| crystal | symmetry | system | theory | result |
|---|---|---|---|---|
| Hf1 O4 Zr1 | Cmmm, no. 65 | +3% uniaxial strain along [100], other dimensions held | DFT (PBEsol) | energy relative to the unstrained cell 14.00 meV/atom; uniaxial stress, positive in tension 11.91 GPa |
| S1 Se3 Sn1 Zr1 | P3m1, no. 156 | +2.4% biaxial strain in the (0001) plane | DFT (LDA) | energy relative to the unstrained cell 11.09 meV/atom; mean in-plane stress, positive in tension 3.175 GPa |
| Al1 B1 Sb2 | P-4m2, no. 115 | -1.2% uniaxial strain along [110] | DFT (PBE) | energy relative to the unstrained cell 0.737 meV/atom; uniaxial stress, positive in tension -0.845 GPa |
| K3NaCr2O8 | P-3m1 | +3% uniaxial strain along [0001] | SevenNet-0 (machine-learned potential) | energy relative to the unstrained cell 2.000 meV/atom; uniaxial stress, positive in tension 1.237 GPa |